Calculated properties

r2SCAN meta-GGA gives Y8Se3S4 [C2/m] an intensity reflection coefficient at 450 nm of 38 %, an intensity reflection coefficient at 550 nm of 55 %, an intensity reflection coefficient at 633 nm of 64 % and an intensity reflection coefficient at 650 nm of 66 %.